Computed values

At the r²SCAN+rVV10 level, the reaction Si-O + HCl → Si-Cl + H-O of one molecule with one Si-O bond in amorphous Zn2SiO4 (at one 1.65 Å bond picked for a low transition state, with the attacked Si bonded to 4 O, and the leaving O to 1 Si and 3 Zn at angles of 89°, 121° and 123° to the bond, in the product) (remark: a learned potential made the glass; other bonds change too; the molecule splits at another bond first; the attacked bond doesn't fully break) shows a distance between the attacked Si and the leaving O of 1.95 Å, a r(Si_attacked–Cl_molecule) of 2.15 Å, an interatomic distance between the reacting molecule's Cl and the migrating H of 3.48 Å and a distance between the leaving O and the transferred H of 0.98 Å.
According to HSE06 ΔSCF on r²SCAN geometries, the metal atom (of those within 4 Å) whose 1s level changes most at interstitial H (charge +1) in amorphous indium gallium zinc oxide with an atomic ratio of In:Ga:Zn = 2:1:1 (remark: not checked against measurements; a learned potential made the glass; some sites include a lasting rearrangement of the glass) has a dispersion (1 s.d.) of gallium 2p core-level shifts among the 7 such sites occupied by gallium of 0.31 eV and a dispersion (1 s.d.) of indium 3d core-level shifts among the 19 such sites occupied by indium of 0.31 eV.
According to rev-vdW-DF2, SiH2I2 adsorbed on Ni-terminated δ-Ni2Si(100) (axes b < a < c) precovered with 13.4 Si per nm² (1.05 nm² cell) has a r_max(I–Si), adsorbate-internal bonds of 2.47 Å and an intramolecular Si–H bond length of the adsorbed species of 1.49 Å.
According to DFT (r2SCAN), an Al–Al defect pair (Al_Si–Al_Si) in disilicon dinitride oxide [Cmc21, No. 36] (most favourable atomic arrangement for each defect charge) (remark: not checked against measurements) has a trap level Et − Ev (0/−) of 0.32 eV, a d(ET − EV)/dp, 0/-1 level of 9 meV/GPa and a pressure coefficient of the (0/-1) transition level relative to the conduction band, as depth below the CBM of 57 meV/GPa.
According to r²SCAN+rVV10//rev-vdW-DF2, the reaction Rh(MeCp)(chd)(g) + 5/4 chd(g) → Rh(s) + 13/4 C6H6(g) + 11/4 H2(g) (chd: 1,3-cyclohexadiene) (remark: this method missed its lab check, putting depositions too far uphill) has a reaction energy without zero-point or thermal corrections of -0.30 eV, a reaction Gibbs energy at 200 °C with all gaseous species at partial pressures of 1 bar of -3.09 eV, a reaction Gibbs energy at 300 °C with all gaseous species at partial pressures of 1 bar of -3.55 eV and a reaction Gibbs energy at 400 °C with all gaseous species at partial pressures of 1 bar of -4.02 eV.
At the TASK on r²SCAN geometries level, cubic ZnS (F-43m) containing 1.6×10²¹ cm⁻³ substitutional Br on S sites (6.25% site fraction) (neutral dopants in a periodic supercell, undoped r2SCAN lattice parameters, without SOC) (remark: not checked against measurements) shows a valence-band shift ΔEv relative to the undoped crystal, aligned at the host cores of -0.078 eV, a spectral weight retained by the valence band edge of 95 %, a Br-projected weight of the valence-band edge of 1.9 %, a ΔE_CBM (doped minus undoped, host cores aligned) of -0.199 eV, a CBM spectral weight of 84 % and a bromine character of the conduction band edge of 0.9 %.
According to hybrid DFT (HSE06), Al on Zr's site next to W on Hf's site in HfZrO4 [Pc] (polar orthorhombic phase, Hf and Zr in alternate (001) planes, charge +2, spin 1/2, about C1 symmetry, nucleus: Zr with 7 O at 2.05 to 2.53 Å, 2.53 Å from the atom with the most spin) (remark: the isotropic part is numerically unsure by about 3 MHz; the isotropic part lacks core polarization) has an isotropic hyperfine parameter a for zirconium-91 of 4.10 MHz.
According to hybrid DFT (HSE06), vanadium (V, which isn't a vacancy) on Nb's site in ferroelectric LiNbO3 [R3c] (with the pure elements as reservoirs) (remark: a hybrid suits this metal reservoir poorly; not checked against measurements) has a formation energy for EF in the middle of the band gap of 1.75 eV, a defect charge state q (EF at midgap) of 0.00 e, a formation energy in the +4 charge state with the Fermi level at the valence band maximum of -3.68 eV, a formation energy in the +3 charge state with the Fermi level at the valence band maximum of -2.40 eV, a formation energy in the +2 charge state with the Fermi level at the valence band maximum of -1.10 eV and a formation energy in the 0 charge state with the Fermi level at the valence band maximum of 1.75 eV.
According to ωB97X-D3(BJ), gaseous NbCl5(thf)⁻ (doublet, anion of: pentachloro(tetrahydrofuran)niobium) has a max. Hirshfeld spin on any one Cl atom of 0.07 and a Hirshfeld spin population on the tetrahydrofuran ligand of 0.02.
At the harmonic transition-state theory on r²SCAN+rVV10//rev-vdW-DF2 level, the reaction SiH3CH3* → SiH2CH3* + H* on Si-terminated TaSi2(10-12) precovered with 15.7 F per nm² (1.53 nm² cell) (remark: the same calculation in rev-vdW-DF2 missed its lab check on clean surfaces' barriers; the layer has a lower arrangement that the search missed; the surface itself rearranges; counts from the reactant's rearranged layer; the search may have missed a lower arrangement of the layer; may include a further rebuilding of the surface; any barrier to entering the layer is left out) shows a log10 of the probability of reaction per impinging gas molecule at 300 °C, provided the layer does not block it of -4.0.
According to DD-PBE0 on HSE06 geometries, a S–Sr defect pair (S_O–Sr_Hf) in monoclinic hafnium(IV) oxide [P21/c, No. 14] (charge -1, spin 1/2, on the O site with 3 Hf at a mean 2.08 Å, about C1 symmetry, nucleus: S with 2 O at 2.33 to 2.56 Å, 3 Hf at 2.44 to 2.73 Å and 1 Sr at 2.92 Å, part of the defect and with the most spin) (remark: this charge is never the stable one; the isotropic part lacks core polarization) has a ³³S Fermi contact hyperfine coupling of 28.1 MHz and a dipolar part T of the ³³S hyperfine tensor (A∥ = A_iso + 2T) of 61.2 MHz.
At the PBEsol on r²SCAN geometries level, Pd interstitial migration in zirconium disilicide [Cmcm, No. 63] (axis convention c < a < b) (remark: not checked against measurements) shows a barrier to migration parallel to the (010) plane of 2.42 eV, an upper-bound activation energy for migration in three dimensions of 5.19 eV and a highest saddle-point energy along the Pd diffusion path relative to bulk Pd of 2.27 eV.
According to r²SCAN+rVV10, regular La-O bond near the a-La2O3/a-HfO2 interface (0.9 Å into the amorphous HfO2 from interface 1, total charge 0, reaction: La-O + H2 → La-H + H-O) (remark: one path at one site in one model; the H2 is bound to the site; not checked against measurements) has an initial-state energy, EIS, with the lone neutral site and H2 in the gas phase as the energy zero of 1.08 eV, an energy of the transition state with respect to the neutral site plus free H2 of 1.53 eV and a final-state energy relative to the isolated neutral site and gas-phase H2 of 1.23 eV.
According to RPBE-D3(0) on r²SCAN+rVV10 geometries, one Xe atom on free-standing monolayer 1H-MoS2 with a hole of one ring (three Mo and three S columns) (remark: r2SCAN+rVV10 missed its lab check on the few such cases measured; the empty sheet may be in a higher spin state) has an adsorption energy at the physisorption minimum (negative for binding) of -0.590 eV.
At the LAK + Landauer transport level, Mg at the Σ3 (112)[1-10] symmetric tilt grain boundary (coherent twin) in bcc W (substituting for W, 2.71 solute atoms per nm²) (remark: the same calculation in r2SCAN missed its lab check on pure metals' clean boundaries; the functionals differ widely on the added resistance; may not be converged) shows a ΔγGB (specific resistance change from the clean GB) of 0.73 fΩ m², a resistance-area product of 1.83 fΩ m², an electron reflection coefficient R (mean) of 57.3 % and a G/A (Landauer) of 0.3125 ×10¹⁵ S/m².
At the PBEsol ΔSCF on r²SCAN+rVV10 geometries level, an O atom (in CO; bonded to C; O-C 1.14 Å) of the adsorbed product of the step Co(C5H5)(CO)* → Co(C5H5)* + CO* (earlier: CoCp(CO)2 dissociates at its bond to CO) on clean Al(111) (at a coverage of 0.91/nm²) (remark: not checked against measurements; the product may have lower forms) shows a ΔEB(O 1s) + Φ(adsorbate-free surface), relative to gaseous (C5H5)Co(CO)2, O bonded to C of -2.31 eV.
At the DFT (r2SCAN) level, interstitial H near the interface of SiO2 on the polar faces of 4H-SiC (model 3) (4.7 Å into the 4H-SiC from interface 2, the C face, (000-1), of 4H-SiC against SiO2, bonded to 1 C at charge +1, bonded to 3 Si at charge -1) (remark: one site in one model; the same calculation in HSE06 missed its lab check) shows a U_eff = E(q+1) + E(q−1) − 2E(q) at q = 0 of -1.00 eV.
At the HSE06 ΔSCF on r²SCAN+rVV10 geometries level, an In atom (in C2H6In; bonded to 2 C, and to Ge of the surface) of the adsorbed product of the step Ge-H* + InMe3 → Ge-InMe2* + CH4 on Ge(100)-(2×1):H with H–Ge–Ge–H dimers (at a coverage of 0.78/nm²) (remark: not checked against measurements; the product may have lower forms) shows an In 3d5/2 CLS w.r.t. In bound to 3 C in gaseous Me3In of -1.29 eV.
At the PBE0-D3(BJ)//ωB97X-D3(BJ) level, the gas-phase protolysis PtClF(CO)2 + HF → PtF2(CO)2 + HCl (remark: the same calculation in ωB97M-V missed its lab check on transition metals' reaction enthalpies) shows a heat of reaction ΔH at 298 K of 66.7 kJ mol⁻¹.
According to binary-encounter-Bethe (BEB) theory on G0W0 levels//ωB97X-D3(BJ), gaseous PhEt (name: ethylbenzene) (remark: not checked against measurements) has an electron impact energy at maximum σ_ion of 72 eV.
At the r²SCAN ΔSCF on r²SCAN+rVV10 geometries level, a C atom (in C5H14NSi; bonded to 3 H and Si; one of 3 alike) of reacted SiMe3(NMe2) (split into C5H14NSi (on Ti) and H (on Ti)) on clean Ti(0001) (at a coverage of 0.84/nm²) (remark: not checked against measurements; other products may be lower) shows an initial-state term of the carbon 1s core-level shift (CLS) after adding the adsorbate-free surface's work function, taking carbon bonded to 3 H and Si in an isolated (CH₃)₃SiN(CH₃)₂ molecule as zero of 1.54 eV.
At the r²SCAN+rVV10 level, the band of the symmetric C-H stretch of CH3 bonded to Al (one mode per cell) at the reacting site after the step AlMe3 → AlMe2* + Me* on clean Ru(0001) (1.0 nm² surface cell) (remark: not checked against measurements; the product may have lower forms) shows an infrared intensity I⊥ (per cell, field perpendicular to the surface plane) of 6.2 km/mol.
According to G0W0@ωB97X-D3(BJ)//ωB97X-D3(BJ), gaseous LiF (name: lithium fluoride) (remark: not checked against measurements) has an IE of occupied level 2, numbered from the top with degenerate levels merged of 11.9 eV and an IE of occupied level 3, numbered from the top with degenerate levels merged of 32.2 eV.
According to PBEsol on r²SCAN geometries, Zr migration by the vacancy mechanism in Ti3SiC2 [P63/mmc] (on Si's site, paired with a vacancy of Si) (remark: not checked against measurements) has an impurity–vacancy binding energy (positive if attractive) of -0.05 eV.
According to G0W0@ωB97X-D3(BJ)//ωB97X-D3(BJ), gaseous GeBr (name: bromogermylidyne radical) (remark: not checked against measurements) has an IE of occupied level 1, numbered from the top with degenerate levels merged of 7.4 eV, an IE of occupied level 2, numbered from the top with degenerate levels merged of 10.9 eV, an IE of occupied level 3, numbered from the top with degenerate levels merged of 11.2 eV, an IE of occupied level 4, numbered from the top with degenerate levels merged of 15.7 eV, an IE of occupied level 5, numbered from the top with degenerate levels merged of 16.5 eV and an IE of occupied level 6, numbered from the top with degenerate levels merged of 24.0 eV.
According to PBEsol on HSE06 geometries, a Li–Ti defect pair (Li_Ga–Ti_Ga) in beta-gallium sesquioxide (charge +1, spin 1, on the Ga site with 4 O at a mean 1.84 Å and the Ga site with 6 O at a mean 2.00 Å, about C1 symmetry, nucleus: Ti with 6 O at 1.75 to 2.21 Å, part of the defect, 4.55 Å from the atom with the most spin) (remark: not checked against measurements; the sign means little, as η is near 1) has a ⁴⁷Ti quadrupolar coupling constant of 29.5 MHz.
According to DD-RSH-CAM, C replacing Zn (C_Zn) in MgZn7Se8 [F-43m, No. 216] (ordered alloy, 24g site, 4 Se neighbours at a mean 2.46 Å) has a nearest-neighbor C-Se distance (charge state +2) of 2.01 Å, a C dopant offset from the lattice site at q = +2 of 0.02 Å, a nearest-neighbor C-Se distance (charge state +1) of 1.93 Å, a C dopant offset from the lattice site at q = +1 of 0.54 Å, a nearest-neighbor C-Se distance (charge state 0) of 2.19 Å and a C dopant offset from the lattice site at q = 0 of 0.07 Å.
According to r²SCAN + T-matrix, La replacing Ga (La_Ga) in hexagonal gallium mononitride (neutral charge state) (remark: not checked against measurements) has a frequency of the lowest phonon-scattering resonance, sharp or broad, determined from scattering phase shifts of 2.6 THz.
At the LAK ΔSCF on r²SCAN geometries level, a Ga atom (neighbours O at 1.86, 1.88 and 1.94 Å; H at 1.55 Å; nearest metal In at 3.01 Å; 1.55 Å from the defect) at an O vacancy holding one H (charge -1; as H on metal; the missing O was bonded to 1 In and 2 Ga; nearest metals Ga at 1.6 Å, In at 1.7 Å, Ga at 2.1 Å, In at 3.5 Å and In at 3.6 Å) in amorphous indium gallium zinc oxide with an atomic ratio of In:Ga:Zn = 4:1:1 (remark: not checked against measurements; a learned potential made the glass; it may ionize in a larger cell; metals trap two of the electrons, and in HSE06 such forms are almost never as stable as charge +1; without the cell's charged background, about 0.2 eV higher per unit of positive charge) shows a Ga 2p XPS binding energy shift vs. the mean over Ga atoms in the defect-free film of -0.07 eV.
According to HSE06 on r²SCAN geometries, an O atom (neighbours Ga at 1.86 Å (which has 5 O), Ga at 1.87 Å (3 O), Ga at 1.87 Å (4 O); 2.99 Å from the defect) at an O vacancy with one H 2.3 Å away (charge 0; as H on metal; the missing O was bonded to 3 Ga; the metals nearest to the vacant site are Ga at 1.8 Å, Ga at 2.0 Å, Ga at 2.2 Å, Ga at 3.1 Å and Zn at 3.4 Å) in amorphous gallium-zinc oxide (5:1 Ga:Zn) (remark: a learned potential made the glass; this form is never the stable one in HSE06) has a l = 0 component of the spin population in the atom's PAW augmentation sphere of 0.006 electrons and an on-site p spin magnetisation within the PAW radius of 0.033 electrons.
According to PBEsol on rescaled r²SCAN geometries, a free-standing 1.69 nm thick (111) film of HfN [Fm-3m] (13 atomic layers, both faces Hf-terminated, 300 K, current along [10-1]) (remark: not checked against measurements; functionals differ widely on its moments) has a ballistic conductance per unit width for a Fermi level shift of -0.2 eV of 15.8 G₀/nm, a ballistic conductance per unit width for a Fermi level shift of -0.1 eV of 16.9 G₀/nm, a ballistic conductance per unit width for a Fermi level shift of +0.1 eV of 18.3 G₀/nm and a ballistic conductance per unit width for a Fermi level shift of +0.2 eV of 16.6 G₀/nm.
According to r²SCAN ΔSCF on r²SCAN+rVV10 geometries, a surface C atom (bonded to 3 Si, and to C of the adsorbate; 0.1 Å above the adsorbate-free surface's top heavy atom) beside intact adsorbed aniline on clean 4H-SiC(11-20) surface (at a coverage of 0.93/nm²) has a binding energy Eb of the carbon 1s level with respect to the vacuum level of the surface without adsorbates (calibrated to one measured line) of 289.25 eV, a C 1s binding energy shift relative to the substrate peak of 1.44 eV, an initial-state contribution to the C 1s core-level shift relative to the substrate peak of 1.52 eV and a screening component of the substrate-referenced carbon 1s binding-energy shift of -0.08 eV.